Computed values

We ran DFT-LDA on a (11-20) film of ordered Ga0.5Al0.5N (thickness ~8 Å, B replacing the outermost Ga atoms) and found that its calculated energy gap is 2.16 eV.
When a sheet of GST124 (GeSb2Te4) [R3m] (1L nanosheet) is calculated with DFT-LDA, the calculated energy gap is 0.36 eV.